Simulation summary

At the HSE06 level, the complex formed by a titanium-on-hafnium substitution and an aluminum-on-hafnium substitution in monoclinic HfO2 (charge 0, spin 1/2, about C1 symmetry, nucleus: Ti with 7 O at 1.89 to 2.31 Å, part of the defect, 2.24 Å from the atom with the most spin) (remark: not checked against measurements; a lower, rearranged state exists) shows a ⁴⁷Ti quadrupolar coupling constant of 42.3 MHz and a quadrupolar asymmetry parameter ηQ of 0.65.
According to r2SCAN on HSE06 geometries, a ruthenium-on-titanium substitution in rutile (TiO2) (charge 0, spin 1, about D2h symmetry, nucleus: Ti with 6 O at 1.91 to 1.99 Å, 2.93 Å from the atom with the most spin, mean of 2 alike) (remark: not checked against measurements; the sign means little, as η is near 1) has a ⁴⁷Ti quadrupolar coupling constant of -13.9 MHz.